DFT results

Within r²SCAN+rVV10, OH adsorbed on bare GaSb(110) (coverage 0.63 per nm², intact) is found to have a shortest bond from adsorbate O to surface Ga of 1.81 Å and a largest change in O-H bond length on adsorption of -0.009 Å.